First-principles data

We ran SOGGA11 on the Fe_{Co} defect (site 1 of 2) in Co3B2O6 kotoite (1 out of 12) (remark: not the ground state) and found that its total magnetic moment per cell is 37 Bohr magnetons and its maximum local spin moment is 3.733 Bohr magnetons. We ran DFT-LDA on the neutral V_{Si} defect in Ge4Si in #141 (cell size N_atoms = 50) (remark: doubtful) and found that its total magnetic moment per cell is 0.000 Bohr magnetons. When a neutral Ge vacancy in Ba4SiGe in R-3m (24-atom cell) is calculated with r²SCAN, the total magnetic moment per cell is 2 Bohr magnetons and the maximum local spin moment is 0.040 Bohr magnetons. When C substituting for N in H6PNO4 in I-42d (1 in 4) is calculated with PBE0, the total magnetic moment per cell is 1 Bohr magnetons and the maximum local spin moment is 0.227 Bohr magnetons. When the Hf_{Ga} defect in α-Ga2O3 in #167 (x_Hf = 25%) is calculated with vdW-DF-C09 (remark: doubtful), the total magnetic moment per cell is 0.316 Bohr magnetons and the maximum local spin moment is 0.133 Bohr magnetons. We ran HSE on Sb substituting for S (site 3 of 8) in Mg2HgZn5S8 in P3m1 (1 in 24) (remark: doubtful) and found that its total magnetic moment per cell is 0.000 Bohr magnetons and its maximum local spin moment is 0.000 Bohr magnetons. We ran r²SCAN on the neutral V_{Pb} defect in CuPbF6 in #2 (cell size N_atoms = 32) (remark: doubtful: a missing or small moment may come from starting with too little spin, or none) and found that its total magnetic moment per cell is 4 Bohr magnetons and its maximum local spin moment is 1.089 Bohr magnetons. When the Ge_{In} defect (site 2 of 3) in ZnIn3AsSe4 in #1 (1 out of 12) is calculated with r2SCAN+D3(BJ)-ATM (remark: doubtful: the moment doesn't fit the electron count, so bands are partly filled on this k-mesh), the total magnetic moment per cell is 0.889 Bohr magnetons and the maximum local spin moment is 0.143 Bohr magnetons. We ran MS0 on the Li_{Zn} defect (site 1 of 3) in MgZnSSe in #8 (1 out of 9) (remark: doubtful) and found that its total magnetic moment per cell is 0.246 Bohr magnetons and its maximum local spin moment is 0.032 Bohr magnetons. We ran AM05 on the neutral V_{P} defect in Cs2GeP2 in #72 (cell size N_atoms = 30) and found that its total magnetic moment per cell is 1 Bohr magnetons and its maximum local spin moment is 0.277 Bohr magnetons. When the I_{S} defect in Cu2ZnSiS2Se2 in #5 (1 out of 8) is calculated with r²SCAN, the total magnetic moment per cell is 1 Bohr magnetons and the maximum local spin moment is 0.246 Bohr magnetons. When the Fe_{Li} defect (3-fold site) in anticotunnite Li2O (1 out of 16) is calculated with LDA+U, the total magnetic moment per cell is 3 Bohr magnetons and the maximum local spin moment is 2.725 Bohr magnetons.